r2SCAN+rVV10 predicts that the (100) surface of In₂Ge₂Te (space group I4₁/amd) has an E_surf of 0.70 J m-2. DFT-r2SCAN predicts that AlPON₂ (space group C2/c) has an average volume per atom of 8.9 A^3/atom. DFT-r2SCAN predicts that YbZnCl5 (space group C2/m) has an average volume per atom of 28.1 A^3/atom. DFT-PBEsol predicts that YFe₄Si₂ (space group Pnnm) has a heat of formation of -0.53 eV per atom. r2SCAN+rVV10 predicts that MgNiFeSnSe₄ (space group Pm) has an average volume per atom of 21.8 A^3/atom. DFT-r2SCAN gives SrMn₂As₂ (space group P-3m1) a shear elastic modulus of 39 GPa and an elastic modulus of 94 GPa. DFT-r2SCAN predicts that Cr₆Ru (space group Fmmm) has a mass per unit volume of 7.41 g/cc, a formation energy with respect to competing phases of 82 meV per atom, a cohesive energy per atom of 3.81 eV per atom and a density of states at the Fermi energy of 0.40 per eV per atom. DFT-r2SCAN predicts that FeCo2Pt3 (space group Cmmm) has a calculated band-gap energy of 0.00 eV.